Computed values

We ran PET-OMat-S (machine-learned potential) on trigonal manganese bismuth oxide MnBi₂O₆ in P3̄1m (remark: not the ground state) and found that its lowest optical phonon frequency at Γ (imaginary shown as negative) is 62.64 cm⁻¹.
When Ta4Mo3 in I4/mmm is calculated with PET-MAD-S 1.6 (machine-learned potential), the lowest optical phonon frequency at Γ (imaginary shown as negative) is 64.36 cm⁻¹.
When rhombohedral NaLiGeTeO₆ in R3 is calculated with SevenNet-l3i5 (machine-learned potential), the lowest optical phonon frequency at Γ (imaginary shown as negative) is 157.2 cm⁻¹.
We ran DFT-PBEsol on Pd4Cd3 in R-3 and found that its lowest optical phonon frequency at Γ (imaginary shown as negative) is 56.37 cm⁻¹.
We ran SevenNet-l3i5 (machine-learned potential) on cubic scandium zirconium oxide Sc₂Zr₂O₇ in Fd3̄m and found that its lowest optical phonon frequency at Γ (imaginary shown as negative) is -170.1 cm⁻¹.
We ran DFT-PBEsol on tetragonal Y₃Fe₂Au intermetallic in P4/mmm (remark: doubtful: the cell's symmetry or starting geometry may have kept it from a lower structure) and found that its lowest optical phonon frequency at Γ (imaginary shown as negative) is 45.66 cm⁻¹.
When C2Cl16Si6 in P-1 (at 4.5 GPa) is calculated with PET-MAD-S 1.6+D3(BJ) (machine-learned potential), the lowest optical phonon frequency at Γ (imaginary shown as negative) is 45.20 cm⁻¹.
We ran DFT-PBEsol on monoclinic CsO₂I in C2/c and found that its lowest optical phonon frequency at Γ (imaginary shown as negative) is 41.60 cm⁻¹, its mean high-frequency relative permittivity is 4.123, its threshold energy for strong absorption (10 per micrometer) is 3.603 eV, its R at 589 nm is 15.92 %, its real part of the complex refractive index at 589 nm is 2.327 and its absorption index k at 589 nm is 0.023.